{"compound": "reaction Ru(cymene)(chd)(g) + (CH3)3CNH2(g) → Ru(s) + C6H6(g) + 13/2 C2H4(g) + HCN(g)", "system": "chd: 1,3-cyclohexadiene, cymene: p-cymene", "method": "rev-vdW-DF2", "remark": "this method missed its lab check, putting depositions too far uphill", "ΔE_rxn (electronic) [eV]": 6.40, "reaction free energy at 200 °C with each gas at 1 bar [eV]": 0.61, "reaction free energy at 300 °C with each gas at 1 bar [eV]": -0.46, "reaction free energy at 400 °C with each gas at 1 bar [eV]": -1.52}